Computed values

According to r2SCAN+U, YCu3Ni4O12 [Im-3] has a partial DOS of Y 4d states at EF per eV and Y atom of 0.016, a partial DOS of Cu 3d states at EF per eV and Cu atom of 0.073, a partial DOS of Ni 3d states at EF per eV and Ni atom of 0.22 and a partial DOS of O 2p states at EF per eV and O atom of 0.18.
According to r2SCAN, orthorhombic Ca₂RuIrGe₂ [Ibam] has a partial DOS of Ca 3d states at EF per eV and Ca atom of 0.56, a partial DOS of Ru 4d states at EF per eV and Ru atom of 0.62, a partial DOS of Ir 5d states at EF per eV and Ir atom of 0.38, a partial DOS of Ge 4s states at EF per eV and Ge atom of 0.013 and a partial DOS of Ge 4p states at EF per eV and Ge atom of 0.34.
At the r2SCAN level, L10 NiPt shows a partial DOS of Ni 3d states at EF per eV and Ni atom of 1.29 and a partial DOS of Pt 5d states at EF per eV and Pt atom of 0.51.
According to r2SCAN+rVV10, tetragonal BaSc₂As₂ [I4/mmm] has a partial DOS of Ba 5d states at EF per eV and Ba atom of 0.25, a partial DOS of Sc 3d states at EF per eV and Sc atom of 0.69, a partial DOS of As 4s states at EF per eV and As atom of 0.004 and a partial DOS of As 4p states at EF per eV and As atom of 0.053.
At the r2SCAN level, tetragonal La₂Ir₄Ga₃Ge [P-4m2] shows a partial DOS of Ge 4p states at EF per eV and Ge atom of 0.66.
At the r2SCAN level, tetragonal Ca₅LaIn₄ [P4/mmm] shows a partial DOS of Ca 3d states at EF per eV and Ca atom of 0.39, a partial DOS of La 5d states at EF per eV and La atom of 1.79, a partial DOS of La 4f states at EF per eV and La atom of 0.12, a partial DOS of In 5s states at EF per eV and In atom of 0.040 and a partial DOS of In 5p states at EF per eV and In atom of 0.57.
At the r2SCAN level, monoclinic La₄ZnAl [C2/m] shows a partial DOS of La 5d states at EF per eV and La atom of 0.71, a partial DOS of La 4f states at EF per eV and La atom of 0.11, a partial DOS of Zn 3d states at EF per eV and Zn atom of 0.011 and a partial DOS of Al 3p states at EF per eV and Al atom of 0.48.
According to r2SCAN, tetragonal Rh₃Ir₂Pd [P4/mmm] has a partial DOS of Rh 4d states at EF per eV and Rh atom of 1.24, a partial DOS of Ir 5d states at EF per eV and Ir atom of 1.12 and a partial DOS of Pd 4d states at EF per eV and Pd atom of 1.07.
At the r2SCAN level, tetragonal MoPt₂Cu [P4/mmm] shows a partial DOS of Mo 4d states at EF per eV and Mo atom of 0.90, a partial DOS of Pt 5d states at EF per eV and Pt atom of 0.42 and a partial DOS of Cu 3d states at EF per eV and Cu atom of 0.16.
At the r2SCAN level, tetragonal VMo₂Si [P4₂/mmc] shows a partial DOS of V 3d states at EF per eV and V atom of 0.85, a partial DOS of Mo 4d states at EF per eV and Mo atom of 0.44 and a partial DOS of Si 3p states at EF per eV and Si atom of 0.11.
According to r2SCAN, Li2AuGa [F-43m] has a partial DOS of Au 5d states at EF per eV and Au atom of 0.10, a partial DOS of Ga 4s states at EF per eV and Ga atom of 0.058 and a partial DOS of Ga 4p states at EF per eV and Ga atom of 0.73.
At the r2SCAN level, TaCu5Au4 [P4/mmm] shows a partial DOS of Ta 5d states at EF per eV and Ta atom of 1.23, a partial DOS of Cu 3d states at EF per eV and Cu atom of 0.12 and a partial DOS of Au 5d states at EF per eV and Au atom of 0.075.
At the r2SCAN level, hexagonal Sc₃Ni₂IrSn₃ [P-62m] shows a partial DOS of Sc 3d states at EF per eV and Sc atom of 0.54, a partial DOS of Ni 3d states at EF per eV and Ni atom of 0.31, a partial DOS of Ir 5d states at EF per eV and Ir atom of 0.21, a partial DOS of Sn 5s states at EF per eV and Sn atom of 0.008 and a partial DOS of Sn 5p states at EF per eV and Sn atom of 0.24.
According to r2SCAN, Sc4CoIn [Immm] has a partial DOS of Sc 3d states at EF per eV and Sc atom of 0.35, a partial DOS of Co 3d states at EF per eV and Co atom of 0.12, a partial DOS of In 5s states at EF per eV and In atom of 0.007 and a partial DOS of In 5p states at EF per eV and In atom of 0.24.
At the r2SCAN level, orthorhombic Ta₆V₃Ni₃C₂ [Imm2] shows a partial DOS of Ta 5d states at EF per eV and Ta atom of 0.66, a partial DOS of V 3d states at EF per eV and V atom of 0.91, a partial DOS of Ni 3d states at EF per eV and Ni atom of 0.73 and a partial DOS of C 2p states at EF per eV and C atom of 0.080.
According to r2SCAN, TaNi9Sn2 [P4/mmm] has a partial DOS of Ta 5d states at EF per eV and Ta atom of 0.21, a partial DOS of Ni 3d states at EF per eV and Ni atom of 0.31, a partial DOS of Sn 5s states at EF per eV and Sn atom of 0.003 and a partial DOS of Sn 5p states at EF per eV and Sn atom of 0.30.
According to r2SCAN+rVV10, monoclinic HgSn₂Bi₂ [C2/m] has a partial DOS of Hg 5d states at EF per eV and Hg atom of 0.026, a partial DOS of Sn 5s states at EF per eV and Sn atom of 0.091, a partial DOS of Sn 5p states at EF per eV and Sn atom of 0.38, a partial DOS of Bi 6s states at EF per eV and Bi atom of 0.036 and a partial DOS of Bi 6p states at EF per eV and Bi atom of 0.57.
At the r2SCAN level, rhombohedral LaMg₃Co₈ [R3m] shows a partial DOS of La 5d states at EF per eV and La atom of 0.43, a partial DOS of La 4f states at EF per eV and La atom of 0.11 and a partial DOS of Co 3d states at EF per eV and Co atom of 0.93.
According to r2SCAN, monoclinic YPd₈In₂ [C2/m] has a partial DOS of Y 4d states at EF per eV and Y atom of 0.45, a partial DOS of Pd 4d states at EF per eV and Pd atom of 0.27, a partial DOS of In 5s states at EF per eV and In atom of 0.11 and a partial DOS of In 5p states at EF per eV and In atom of 0.41.
According to r2SCAN, CoPt [Cmcm] has a partial DOS of Co 3d states at EF per eV and Co atom of 0.74 and a partial DOS of Pt 5d states at EF per eV and Pt atom of 0.29.
According to r2SCAN, filled skutterudite BaIr₄As₁₂ has a partial DOS of Ba 5d states at EF per eV and Ba atom of 0.48, a partial DOS of Ir 5d states at EF per eV and Ir atom of 0.67, a partial DOS of As 4s states at EF per eV and As atom of 0.14 and a partial DOS of As 4p states at EF per eV and As atom of 0.33.
At the r2SCAN level, orthorhombic Y₇Al₂Te₂ [Imm2] shows a partial DOS of Y 4d states at EF per eV and Y atom of 0.58, a partial DOS of Al 3p states at EF per eV and Al atom of 0.22, a partial DOS of Te 5s states at EF per eV and Te atom of 0.005 and a partial DOS of Te 5p states at EF per eV and Te atom of 0.044.
According to r2SCAN, NiRh3B2 [C2/m] has a partial DOS of Ni 3d states at EF per eV and Ni atom of 0.69, a partial DOS of Rh 4d states at EF per eV and Rh atom of 0.73 and a partial DOS of B 2p states at EF per eV and B atom of 0.15.
According to r2SCAN, orthorhombic Ta₂NbRu₃ [Pmma] has a partial DOS of Ta 5d states at EF per eV and Ta atom of 0.67, a partial DOS of Nb 4d states at EF per eV and Nb atom of 0.38 and a partial DOS of Ru 4d states at EF per eV and Ru atom of 0.33.
According to r2SCAN+rVV10, AuGaBr5 [C2/c] has a partial DOS of Au 5d states at EF per eV and Au atom of 0.11, a partial DOS of Ga 4s states at EF per eV and Ga atom of 0.00, a partial DOS of Ga 4p states at EF per eV and Ga atom of 0.002 and a partial DOS of Br 4p states at EF per eV and Br atom of 0.045.
According to r2SCAN+rVV10, monoclinic EuY₂Te₄ [P2/m] has a partial DOS of Eu 5d states at EF per eV and Eu atom of 0.008, a partial DOS of Eu 4f states at EF per eV and Eu atom of 1.04, a partial DOS of Y 4d states at EF per eV and Y atom of 0.011, a partial DOS of Te 5s states at EF per eV and Te atom of 0.00 and a partial DOS of Te 5p states at EF per eV and Te atom of 0.007.
At the r2SCAN level, tetragonal ScTaGa [P4/nmm] shows a partial DOS of Sc 3d states at EF per eV and Sc atom of 0.31, a partial DOS of Ta 5d states at EF per eV and Ta atom of 0.46, a partial DOS of Ga 4s states at EF per eV and Ga atom of 0.008 and a partial DOS of Ga 4p states at EF per eV and Ga atom of 0.19.
At the r2SCAN level, tetragonal SrPd₄Ag₂ [I4/mmm] shows a partial DOS of Sr 4d states at EF per eV and Sr atom of 0.22, a partial DOS of Pd 4d states at EF per eV and Pd atom of 0.25 and a partial DOS of Ag 4d states at EF per eV and Ag atom of 0.045.
According to r2SCAN, orthorhombic CuAu₅Al [Cmcm] has a partial DOS of Cu 3d states at EF per eV and Cu atom of 0.098, a partial DOS of Au 5d states at EF per eV and Au atom of 0.077 and a partial DOS of Al 3p states at EF per eV and Al atom of 0.36.
At the r2SCAN level, orthorhombic Y₆IrCu₂ [Immm] shows a partial DOS of Y 4d states at EF per eV and Y atom of 0.91, a partial DOS of Ir 5d states at EF per eV and Ir atom of 0.20 and a partial DOS of Cu 3d states at EF per eV and Cu atom of 0.086.
At the r2SCAN level, orthorhombic TiNb₆Au [Amm2] shows a partial DOS of Ti 3d states at EF per eV and Ti atom of 0.94, a partial DOS of Nb 4d states at EF per eV and Nb atom of 0.68 and a partial DOS of Au 5d states at EF per eV and Au atom of 0.11.
According to r2SCAN, orthorhombic Y₃Co₂Si₇ [Cmmm] has a partial DOS of Y 4d states at EF per eV and Y atom of 0.50, a partial DOS of Co 3d states at EF per eV and Co atom of 0.76 and a partial DOS of Si 3p states at EF per eV and Si atom of 0.26.